Calculated properties

Formula	Space group	Case	Method	Result
Y3CoTe	P21/m	(110) surface, 6.9 Å film	r2SCAN meta-GGA	work function 3.1 eV
KScRu2O6	Imm2, no. 44	-	r2SCAN meta-GGA	magnetic moment 0.4 μB per atom
WPt2	Immm, no. 71	point defect Si_{W}, sublattice concentration 1/9	r2SCAN meta-GGA	density of states within about 0.4 eV of the Fermi level 0.477 states/eV per atom
Ga2Te5	-	2D slab	r2SCAN+D4	ionization energy 5.2 eV
Sb4STe5	C2/m, no. 12	2D slab, 1L	HLE16	electron affinity 5.2 eV
Ti3Sn	Pm-3m, no. 221	point defect Zn_{Sn}, 25% Zn-doped	PBEsol+DMFT	largest lasting moment of a d shell in the paramagnet 0.305 μB; largest instantaneous moment of a d shell 1.704 μB
Ga2GeO5	Pnnm, no. 58	-	r2SCAN+rVV10	formation energy -2.0 eV per atom
CdAl4As4S	Cm	-	MS0	median energy of the optical transitions 5.168 eV